Task: estimate the HSE06 ΔSCF on r2SCAN+rVV10 geometries result for a surface Ga atom (bonded to 4 O, and to O of the adsorbate; 1.1 Å below the adsorbate-free surface's top heavy atom) beside the adsorbed product of the step O-WF5* + H2O → O-WF4(OH)* + HF (earlier: WF6 binds at O-H and loses F as HF) on amorphous InGaZnO4 surface with OH at an areal density of 6.9 nm⁻² (at a coverage of 0.86/nm²) (remark: its lab check passed, but had no case like this; one small patch, and a learned potential made the glass; the surface is metastable, as it has a lower form; its calibration, in a metal, may not carry over; the product may have lower forms).
Answer: Ga 2p3/2 XPS peak position on a binding-energy scale zeroed at the adsorbate-free surface's vacuum level and calibrated with one measured line 1122.51 eV